Computed values

Crystal & Symmetry & Case & Method & Remark & Result \\
\hline
SiO$_2$ & - & recoiling Si atom, α-quartz structure, bonded to 4 O, 180-atom cell at 0 K, kicked about 3° off the line of one of its bonds, away from that neighbour, 66° from pointing at a bonded neighbour, 68° from the c axis, on a line that passes 1.4 Å from the Si atom 4.7 Å ahead, one trajectory after a recoil of 39.1 eV & r²SCAN molecular dynamics & - & PKA kinetic energy at t = 414.77 fs 0.22 eV \\
gaseous TiEtCl2⁻ & - & triplet, rearranged, anion of: dichloro(ethyl)titanium & ωB97X-D3(BJ) & - & E$_{ZPE}$ 1.758 eV \\
gas-phase dissociation AlBr3(thf) → AlBr3 + THF & - & thf: tetrahydrofuran & ωB97M-V//ωB97X-D3(BJ) & not checked against measurements & 0 K bond dissociation energy 1.58 eV \\
rutile TiO$_2$ & - & substitutional Al impurity at the Ti site, charge 0, spin 1/2, about C1 symmetry, nucleus: O with 1 Al at 1.95 Å and 2 Ti at 2.16 to 2.17 Å, with the most spin & r²SCAN on HSE06 geometries & - & C$_Q$(¹⁷O) -12.5 MHz; spin density integrated over the atom's Voronoi cell 0.790 electrons \\
gas-phase dissociative ionization e⁻ + CuCp(NCMe) → CuCp⁺ + MeCN + 2 e⁻ & - & NCMe: acetonitrile & r²SCAN-D4//ωB97X-D3(BJ) & not checked against measurements & thermochemical threshold at 0 K 9.25 eV \\
titanium atom replacing ruthenium at the Σ3 [1$\bar{1}$0](112) symmetric tilt grain boundary in RuAl of CsCl type & - & Γ = 1/0.87 atoms/nm² & RPBE & not checked against measurements & ΔE$_{seg}$ for the lowest-energy segregation site, bulk RuAl substitutional reference (negative = attractive) -0.76 eV \\
amorphous InGaZnO4 with 6.9 OH per nm² & - & surface O atom (bonded to H and Zn, and to Si of the adsorbate; donating an H bond to O; 0.8 Å below the adsorbate-free surface's top heavy atom; one of 2 alike) beside intact adsorbed Si2Cl6, coverage 0.86 per nm² & PBEsol ΔSCF on r²SCAN+rVV10 geometries & its lab check passed, but had no case like this; one small patch, and a learned potential made the glass; the surface is metastable, as it has a lower form; at best metastable, as a reacted form is lower; a bond of the surface opens & binding energy E$_b$ of the oxygen 1s level with respect to the vacuum level of the surface without adsorbates (calibrated to one measured line) 536.85 eV; ΔE$_B$(O 1s) relative to the substrate line 2.21 eV \\
bare copper(111) & - & TiBr4 adsorbed, 0.88 nm² surface unit cell & transition-state theory on rev-vdW-DF2//r²SCAN+rVV10 & this method missed its lab check on desorption & activation energy for molecular desorption from the Arrhenius equation at 250 °C 1.21 eV; common logarithm of k$_{des}$ in s⁻¹ for the molecularly adsorbed species leaving intact at 150 °C 2.5; common logarithm of k$_{des}$ in s⁻¹ for the molecularly adsorbed species leaving intact at 250 °C 5.3; common logarithm of k$_{des}$ in s⁻¹ for the molecularly adsorbed species leaving intact at 350 °C 7.1; common logarithm of k$_{des}$ in s⁻¹ for the molecularly adsorbed species leaving intact at 450 °C 8.5 \\
β-Si$_3$N$_4$ & P6$_3$/m, hexagonal & Fe interstitial, charge -2, spin 1, about Cs symmetry, nucleus: Si with 4 N at 1.71 to 1.74 Å, 3.69 Å from the atom with the most spin, mean of 2 alike & PBEsol on HSE06 geometries & - & spin density integrated over the atom's Voronoi cell 0.002 electrons \\
gaseous Ta(CH2SiMe3)Cl4 & - & - & PBE0-D3(BJ) & - & dipole moment 2.50 D; highest occupied molecular orbital (HOMO) energy -8.45 eV; calculated HOMO–LUMO gap 5.33 eV; ZPE 375.1 kJ mol⁻¹; standard-state entropy at 298 K 554 J/(mol K); harmonic wavenumber of the strongest infrared band 863 1/cm \\
splitting of CH$_2$CO* into co-products CH$_2$* and CO* on the (0001) face of cobalt & - & - & harmonic transition-state theory on r²SCAN+rVV10//rev-vdW-DF2 & the same calculation in rev-vdW-DF2 missed its lab check on barriers & log10 k$_b$ (s⁻¹ per site, unit coverages) at 300 °C 8.0; log10 of the reaction probability per gas-surface collision at 300 °C 0.0 \\
hydrogen atom bound to the bare tungsten(110) surface & - & coverage of 0.88 × 10¹⁴ cm⁻² & RPBE & the same calculation in r2SCAN+rVV10 missed its lab check & adsorption energy, negative when adsorption is favourable -2.93 eV; adsorption energy per half H$_2$ molecule consumed, free H$_2$ as reference -0.64 eV \\
clean NiSi(010) slab (Miller indices referred to the Pnma cell with b shortest) & - & surface Ni atom (bonded to 4 Si, and to S of the adsorbate; 0.2 Å above the adsorbate-free surface's top heavy atom; one of 2 alike) beside intact adsorbed H2S, coverage 0.89 × 10¹⁴ cm⁻² & PBEsol ΔSCF on r²SCAN+rVV10 geometries & its lab check passed, but had no case like this; the thin slab distorts; the surface is metastable, as it has a lower form; its calibration, in a metal, may not carry over; at best metastable, as a reacted form is lower; a bond of the surface opens & Ni 2p3/2 core-level binding energy (CLBE, Fermi-level reference, aligned to one measured peak) 852.94 eV \\
Ir & Fm$\bar{3}$m, cubic & Al on Ir's site at the intrinsic stacking fault on (111) & r2SCAN meta-GGA & - & QTAIM charge of Al in the site adjacent to the fault plane 2.32 e; shortest interatomic distance from Al at the site adjacent to the fault plane (closest site) 2.697 angstrom; Q$_{Bader}$(Al), far from the fault 2.32 e; distance between Al and its closest neighboring atom, far from the fault 2.703 angstrom; relaxation volume far from the fault -0.7 Å3 \\
Ti2Ag & I4/mmm & r2SCAN structure & LAK & - & average Fermi velocity 4.81 ×10⁵ m/s \\
zinc-blende BP & F$\bar{4}$3m, cubic & substitutional Cr impurity at the B site, q = +1, 2 unpaired spins & r2SCAN meta-GGA & - & off-centre shift of chromium relative to the lattice site 0.00 angstrom \\